With r2SCAN, we obtain for H in an interstitial position complexed with P substituting for Si in 4H-SiC (ground-state configuration in each charge state) (remark: the pair may not be bound; not checked against measurements) a min eig(P$_{ij}$), elastic dipole tensor, q = +2, E$_F$ − E$_{VBM}$ = 0 (positive for expansion) of -5.3 eV, a second-largest principal value of the elastic dipole tensor P$_{ij}$ at q = +2 with the Fermi level at the valence band edge (positive sign for expansion) of 0.8 eV and a largest principal value of the elastic dipole tensor in charge state +2 with the Fermi level at the VBM (positive for lattice expansion) of 5.1 eV.
With r2SCAN, we obtain for Cu in an interstitial position complexed with N substituting for O in monoclinic HfO$_2$ in P2$_1$/c (ground-state configuration in each charge state) (remark: not checked against measurements) a lowest principal elastic dipole moment at charge 0 (positive sign: defect expands the lattice) of 6.8 eV, an intermediate eigenvalue of the elastic dipole tensor in charge state 0 (positive for lattice expansion) of 8.8 eV and a highest principal component of the elastic dipole tensor, P$_{max}$ (charge state 0, positive for expansion of the host) of 14.6 eV.